Within HISS, amorphous InGaZnO4 (quenching rate = 270 K/ps) containing one interstitial O2 molecule (site adjoining a void, optimized at q = 0 to O2 of spin multiplicity 3, one O with a 2.57 Å bond to In, the other with no M–O bond) (remark: a learned potential made the glass; not checked against measurements, and a related check on crystals missed; one site in one model) is found to have a defect correlation energy U_eff of 0.64 eV.